crystal, symmetry, system, functional, remark, result
the reaction 2 Cu(s) + H2O2(g) → Cu2O(s) + H2O(g), -, -, rev-vdW-DF2, not checked against measurements, ZPE-uncorrected reaction energy (electronic energies only) -2.42 eV; ΔG at 200 °C with each gas at 1 bar -2.42 eV; ΔG at 300 °C with each gas at 1 bar -2.41 eV; ΔG at 400 °C with each gas at 1 bar -2.40 eV
bare β-Si3N4(0001), -, "C atom (bonded to 2 H, N and C; C-N 1.49 Å, C-C 1.52 Å) of intact adsorbed SiH2(NEt2)2, coverage 0.67 per nm²", r2SCAN ΔSCF on r2SCAN+rVV10 geometries, "its lab check passed, but had no case like this; the surface is metastable, as it has a lower form; partly dissociated, with a bond stretched by over 18%; at best metastable, as a reacted form is lower", BE(C 1s) relative to E_vac of the surface prior to adsorption (single-line experimental calibration) 290.77 eV
initially clean Si(111)-(2×2) adatom–rest-atom surface after adsorption of 2.6 Br atoms per nm², -, "removal of one surface atom as SiBr4(g), 1.53 nm² surface cell", HSE06//r2SCAN+rVV10, not checked against measurements; an upper bound, "removal energy at the easiest site found, with any ligands taken from the surface 4.91 eV"
amorphous SiO2 with 4.1 OH per nm², -, "band of the Si-O stretch of O bonded to C and Si (mixed with the symmetric Si-O stretch of O bonded to two Si; O-C stretch of CH3 bonded to O; 2 modes per cell) at the reacting site after the step O-H* + Si(nPr)(OMe)3 → O-Si(OMe)3* + C3H8, 1.5 nm² cell", DFT (PBEsol), "one small patch, and a learned potential made the glass; the product may have lower forms", avg. bond length (stretching bonds) 1.639 Å
monoclinic Ga₂O₃, -, "Li dopant on a Ga site complexed with a C dopant on an O site, charge +2, at a 6-fold site of Ga, 3-fold site of O and a 4-fold site of O, C1 symmetry, local vibrational mode: the 3rd highest of 3", HSE06 at r2SCAN's lattice, "its lab check passed, but had no case like this; the structure may be metastable in r2SCAN; may lie within the host's longitudinal optical band", mode frequency (harmonic) 846 cm^-1
"TiN/Al₀.₆₇Sc₀.₃₃N/TiN stack in short circuit ((0001)-oriented wurtzite film, Ti-terminated (111) electrodes)", -, "8 cation planes thick, ordered alloy with zigzag chains of the rarer cation, rock-salt TiN strained to fit the film, single domain, with Si in place of all the outermost cations at its top interface, polarized toward the top interface", r2SCAN+rVV10, not checked against measurements; the electrode is strained by up to 5.6%, out-of-plane polarization at the film center normalized to the bulk value 107 %
amorphous indium-zinc oxide (1:1 In:Zn), -, "In atom (bonded to 6 O; 3.56 Å from the defect) at an O vacancy holding two H (charge +2; as one H on metal and a hydroxyl; the missing O was bonded to 3 In and 1 Zn; nearest metals Zn at 1.8 Å, In at 2.2 Å, In at 2.3 Å, In at 2.8 Å and In at 3.0 Å)", DFT (r2SCAN), "not checked against measurements; a learned potential made the glass; without the cell's charged background, about 0.2 eV higher per unit of positive charge; with the core hole its sign may differ", initial-state chemical shift of the In 1s binding energy from its mean in the defect-free film 0.19 eV; initial-state ΔBE(In 1s) vs. the same atom without the defect 0.06 eV
amorphous HfO₂ surface with 6.7 OH groups per nm², -, "band of the O-H stretch of hydrogen-bonded OH bonded to two Hf (the lower in wavenumber of 2 such; one mode per cell) at the reacting site after the step O-HfCl3* + H2O → O-HfCl2(OH)* + HCl (earlier: HfCl4 binds at O-H and loses Cl as HCl), cell area 1.2 nm²", DFT (PBEsol), "not checked against measurements; one small patch, and a learned potential made the glass; the product may have lower forms; rough, from few k-points", IR intensity per cell summed over both in-plane directions 1300 km/mol
the gas-phase silylation Rh(MeCp)(chd) + SiH4 → Rh(SiH3)(chd) + MeCpH, -, "MeCpH: 1-methylcyclopentadiene, chd: 1,3-cyclohexadiene", transition-state theory with Eckart tunneling on ωB97M-V//ωB97X-D3(BJ), "not checked against measurements; part of the path wasn't followed, so the barrier may be higher; a far lower saddle may exist; another path may be far faster", common logarithm of the high-pressure limiting rate coefficient in cm³ molecule⁻¹ s⁻¹ at 100 °C -33.3; common logarithm of the high-pressure limiting rate coefficient in cm³ molecule⁻¹ s⁻¹ at 200 °C -28.0; common logarithm of the high-pressure limiting rate coefficient in cm³ molecule⁻¹ s⁻¹ at 300 °C -25.3; common logarithm of the high-pressure limiting rate coefficient in cm³ molecule⁻¹ s⁻¹ at 400 °C -23.4
wurtzite GaN, -, "Re dopant on a Ga site, q = +2, 2 unpaired spins", hybrid DFT (HSE06), "from a small supercell, whose images affect the defect strongly", minimum principal value of the onsite force-constant tensor Φ_ii of the rhenium atom 27.5 eV/Å²; Re self-force constant in the principal direction of intermediate stiffness 32.5 eV/Å²; on-site spring constant k_max of rhenium in the direction of greatest stiffness 32.5 eV/Å²
wurtzite AlN, P63mc, "interstitial N next to interstitial N, charge -1, spin 1/2, about C1 symmetry, nucleus: Al with 5 N at 1.93 to 2.04 Å, 2.04 Å from the atom with the most spin", hybrid DFT (HSE06), -, ²⁷Al quadrupolar coupling constant -1.99 MHz; EFG asymmetry parameter η 0.83; spin density integrated over the atom's Voronoi cell 0.015 electrons; PAW-sphere s spin population of the atom -0.001 electrons; local p-channel spin population (PAW-sphere projection) 0.005 electrons; d-orbital spin population in the atom's PAW sphere 0.007 electrons
ZnGaInO₄, P2/m, "Zn vacancy defect complexed with a N dopant on an O site, with an ordered cation distribution, O site with local environment 2 Ga + 2 Zn, mean neighbour distance 1.99 Å, net spin moment 1 μB when the charge is +2 and 2 μB when it is +1, in a metastable geometry when it is +2", hybrid DFT (HSE06), the same atoms are lower as another defect, mass-weighted lattice relaxation ΔQ between the +2 and +1 charge states 5.37 amu^½ Å; largest shift in atomic position between the relaxed +2 and +1 charge states 0.41 Å